DFT results

Task: estimate the optPBE-vdW result for the BiTeS(110) surface in C2/m, #12 (slab thickness = 12.3 Å).
Answer: surface energy σ 0.38 J m⁻²

Task: estimate the SevenNet-0 (machine-learned potential) result for Rh$_2$Co$_5$RuNi$_4$ in Cm, #8.
Answer: E$_f$ 0.05 eV/atom

Task: estimate the PBEsol result for Sc$_2$SiS in R$\bar{3}$m, #166.
Answer: atomic volume 18.3 Å^3/atom

Task: estimate the PBEsol result for the V$_2$Mo$_{13}$(010) surface in P$\bar{1}$, #2 (slab thickness = 12.7 Å).
Answer: average DOS within approximately ±0.2 eV of the Fermi level 0.743 states/eV per atom

Task: estimate the HSE06 result for a neutral indium monovacancy (site 1 of 3) in In$_3$NAsSb in Cm, #8 (36-site supercell, all Δμ = 0 relative to the elemental phases) (remark: doubtful: it includes the strain energy of another functional's geometry).
Answer: E$_f$ 1.62 eV

Task: estimate the r2SCAN result for the (010) surface of Li2ZrO3 in Cmmm (9.5 Å film).
Answer: surface energy σ 0.67 J m⁻²

Q: What does LDA give for Rh2CoAl4 in P4/mmm?
A: The average DOS within approximately ±0.4 eV of the Fermi level is 0.454 states/eV per atom.

Task: estimate the TM result for a neutral Xe interstitial in NaHgSe in C2/m (24-atom cell, from the pure elements) (remark: doubtful: it includes the strain energy of another functional's geometry).
Answer: E$_f$ 0.65 eV